PSF3 in Pmn21; HSE06+D3; longest S–X distance (X = first-shell neighbor): 1.859 angstrom
K2SBr3Cl3 in Fmm2; PBEsol; volume: 27 Å³ per atom